compound & symmetry & case & method & result \\
\hline
Hf3SiO & Cmcm & +2.25% shear strain between [100] and [010] & r2SCAN & density of states N(E) averaged over approximately EF ± 0.2 eV 0.260 states/eV per atom; strain-induced change in total energy 3.110 meV/atom; shear stress component 2.833 GPa \\
hexagonal Ti₄AuC₂As & P6̄m2 & - & r2SCAN & density of states N(E) averaged over approximately EF ± 0.2 eV 0.672 states/eV per atom \\
monoclinic Hf₂InTe₄ & P2/m & - & HSE06 & density of states N(E) averaged over approximately EF ± 0.2 eV 0.324 states/eV per atom; Voigt–Reuss–Hill shear modulus 17.32 GPa; E_VRH 42.58 GPa; isotropic Poisson ratio (VRH) 0.229; longitudinal acoustic velocity (polycrystalline average) 2.679 km s⁻¹; vt (polycrystal) 1.588 km s⁻¹ \\
Zr6CAs & R-3 & - & r²SCAN+SOC & density of states N(E) averaged over approximately EF ± 0.2 eV 0.508 states/eV per atom \\